Computed values

Calculations on a self-trapped electron polaron in BeSiP$_{2}$ [I$\bar{4}$2d, tetragonal] with DFT-r2SCAN (remark: no self-trapped carrier was found) yield a polaron binding energy of 0.00 eV.